Within optB88-vdW//r2SCAN+rVV10, the reaction PCl3 → PCl2* + Cl* on dimerized Si(100)-(2×1) surface saturated with one H atom per dimer atom (cell footprint 1.18 nm²) (remark: r2SCAN+rVV10 missed its lab check on barriers) is found to have an energy barrier with respect to the adsorbed state of 1.52 eV and an ETS − E(separated reactants) of 1.09 eV.
The etch step (*O)SiF3 + HF(g) + HF(g) → *OH + HF(g) + SiF4(g) (HF breaking the last Si-O back bond, with a second HF as the proton's relay; once the site has reacted with 2 HF) on α-cristobalite SiO2(101) with 4.9 F per nm² (1.63 nm² cell) was studied in HSE06-D3(BJ)//r2SCAN+rVV10 (remark: r2SCAN+rVV10 missed its lab check on barriers; a lower adsorbed state, with the proton already passed, may exist), where its reaction barrier measured from the adsorbed initial state equals 1.38 eV.
Within HSE06-D3(BJ)//r2SCAN+rVV10, the reaction Mo(C6H6)2 → Mo(C6H6)* + C6H6 at a full inhibitor layer of acetic acid (bound by AcOH + NH2* → C2H3O2* + NH3; 4.3 per nm²) on amorphous Si3N4 with 4.3 NH2 and 4.3 NH per 100 Å² of surface (cell footprint 1.16 nm²) (remark: not checked against measurements; from a constrained structure, not a true saddle; its edge-sharing tetrahedra may be unusually reactive; one patch of a glass that a learned potential made; the slab has a lower form; the true top may be higher) is found to have an energy barrier with respect to the adsorbed state of 1.30 eV.
Within ωB97M-V//r2SCAN+rVV10, the etch step (*Ge)2(*GeH)SiH + HF(g) → (*Ge)2SiHF + *GeH2 (HF breaking the Si-Ge dimer bond) on Si0.5Ge0.5(100)-(2×1), with one H on each dimer atom (at a site where one Si atom starts bonded to H at 1.49, Ge at 2.38, Ge at 2.39, Ge at 2.44 Å, 1.22 nm² cell) (remark: r2SCAN+rVV10 missed its lab check on barriers; one random arrangement of the alloy) is found to have a reaction barrier with respect to the adsorbed reactant of 1.61 eV, a transition-state energy vs. reactants at infinite separation of 1.40 eV, a reverse reaction barrier of 2.59 eV and an overall barrier (largest rise from any state to a later one) of 1.61 eV.